Computed values

amorphous SiO2 with 4.1 OH per nm², O atom (in ClOV; bonded to V; accepting an H bond from O) of the adsorbed product of the step O-H* + O-VOCl2* → (O)2VOCl* + HCl (earlier: VOCl3 binds at O-H and loses Cl as HCl), coverage 0.69 per nm² by r2SCAN on r2SCAN+rVV10 geometries (remark: one small patch, and a learned potential made the glass; the surface is metastable, as it has a lower form; the product may have lower forms) -> ground-state Bader charge of O -0.74 e, Bader atomic charge q(O) in the core-hole final state, hole charge counted -0.48 e, Bader electrons gained by the adsorbate upon core-hole creation (overestimates the charge transfer) 0.42
SiO2 on the polar faces of GaN, N atom (bonded to 1 Si at 1.89 Å and 3 Ga at 1.95 to 2.00 Å; bonded to the added Si; 1.3 Å into the GaN from the interface at the Ga face (0001) of GaN) at a Ga dangling bond (backed by three N) with Si in place of the Ga (charge 0; 0.6 Å into the GaN from the interface at the Ga face (0001) of GaN) in a stack by r2SCAN ΔSCF on HSE06 geometries (remark: atoms' shifts narrowly missed their lab check; one small model of the interface) -> N 1s binding energy shift with respect to the same atom without the defect 0.15 eV
insertion channel of the gas-phase SiHCl + Si(CH3)4 reaction leading to CH3SiHClSi(CH3)2CH3 by transition-state theory with Eckart tunneling on CCSD(T)//ωB97X-D3(BJ) (remark: the same calculation in ωB97M-V missed its lab check on rates; may be far slower at low pressure) -> log₁₀[k_∞(100 °C)/(cm³ molec⁻¹ s⁻¹)] -25.3, log₁₀[k_∞(200 °C)/(cm³ molec⁻¹ s⁻¹)] -23.0, log₁₀[k_∞(300 °C)/(cm³ molec⁻¹ s⁻¹)] -21.5, log₁₀[k_∞(400 °C)/(cm³ molec⁻¹ s⁻¹)] -20.4
HCl attack on an In(OH)F(H2O)-NHIn(OH)2(H2O) cluster representing InN with In–N bond rupture in aqueous medium, 3 further explicit waters, etchant at 1 mol/L, its parts already together, a path on which the metal first binds the new group by ωB97M-V/SMD//B3LYP-D4 (remark: this method missed its lab check; includes the metal's uptake of water; the metal may hold too few waters; forms with a further bridge, which can be much lower, were left out) -> reactant-complex free energy at 25 °C, referenced to the free reactants -95.1 kJ mol⁻¹, G(intermediate) − G(separated reactants) at 25 °C (bond intact, new non-aqua ligand on the metal) -113.6 kJ mol⁻¹, ΔG(TS2, In–N cleavage + H transfer) vs. separated reactants at 25 °C -47.6 kJ mol⁻¹, ΔG of the product complex vs. separated reactants (25 °C) -121.7 kJ mol⁻¹
gas-phase formation of HfI4 and HF from HfFI3 and HI by protonolysis by transition-state theory with Eckart tunneling on PW6B95-D3(BJ)//ωB97X-D3(BJ) (remark: the same calculation in ωB97M-V missed its lab check on rates) -> log₁₀[k_∞(100 °C)/(cm³ molec⁻¹ s⁻¹)] -19.6, log₁₀[k_∞(200 °C)/(cm³ molec⁻¹ s⁻¹)] -18.4, log₁₀[k_∞(300 °C)/(cm³ molec⁻¹ s⁻¹)] -17.6, log₁₀[k_∞(400 °C)/(cm³ molec⁻¹ s⁻¹)] -17.0
Ru(hfac)2(CO)2 adsorbed on Ru(0001) precovered with 0.6 hfac per nm², 1.59 nm² cell, hfac: hexafluoroacetylacetonate by RPBE//rev-vdW-DF2 (remark: the same calculation in rev-vdW-DF2 missed its lab check on clean surfaces; an adsorbed state may be short-lived) -> adsorption energy E_ads (negative = bound) 1.64 eV, adsorption energy relative to that on the clean surface (positive = destabilized) 0.60 eV
alpha-Al2O3 in R-3c, Pd on Al's site, charge -2, spin 1/2, about C1 symmetry, nucleus: O with 3 Al at 1.77 to 1.86 Å and 1 Pd at 2.10 Å, 2.1 Å from the atom with the most spin by r2SCAN on HSE06 geometries (remark: the sign means little, as η is near 1) -> quadrupolar coupling constant χ of oxygen-17 1.81 MHz
amorphous multicomponent oxide with In, Ga and Zn cations in a mole ratio of 5:1:3, O atom (bonded to 3 In and 1 Zn; 3.09 Å from the defect) at interstitial H (charge -1; as H on metal; nearest metals Zn at 1.7 Å, Zn at 1.9 Å, In at 2.3 Å, Ga at 2.4 Å and Zn at 3.1 Å) by HSE06 on r2SCAN geometries (remark: such values missed their lab check; a learned potential made the glass; usually not the lowest form at this charge) -> nuclear quadrupole coupling constant C_Q of ¹⁷O 1.73 MHz
zinc blende SiGe in F-43m, (V_Ge + V_Ge) complex, an ordered alloy, net spin 1 μB at charge -1 and 0 μB at charge -2 by HISS (remark: the same atoms are lower as another defect; from an extrapolated curve; such barriers missed their lab check, and real ones can be far lower) -> classical barrier for electron capture at charge state -1 (configuration-coordinate diagram) 0.02 eV
cubic perovskite strontium titanate, Re_Ti center by r2SCAN with HSE06 band edges (remark: a charge may not be stable; a further charge may be stable) -> minimum stable charge q_min -3 e
polar orthorhombic (Pca21) Hf0.5Zr0.5O2 with uncompensated vacancies on 1.56% of the O sites, clamped to the polar phase's (111) plane at -2% biaxial strain, in its own lowest orientation, one quasi-random Hf16Zr16O63 cell by r2SCAN+rVV10 (remark: not checked against measurements) -> energy relative to the polar orthorhombic Pca2_1 film -0.3 meV per formula unit
CH3C(C)NH2 adsorbed on Pt(111) by rev-vdW-DF2 (remark: this method missed its lab check) -> formation energy E_f with respect to gaseous CH4, NH3 and H2 1.90 eV